Nd-Ni-Al compound NdNiAl (P-62m, no. 189) by DFT (r2SCAN) -> ⟨V$_{Bader}$⟩(Nd) 20.0 Å³, ⟨V$_{Bader}$⟩(Ni) 22.2 Å³, ⟨V$_{Bader}$⟩(Al) 15.5 Å³
Nb11Co4Ir9 (Cmmm) by DFT (r2SCAN) -> average Bader charge of Nb 1.30 e, average Bader charge of Co -0.67 e, average Bader charge of Ir -1.29 e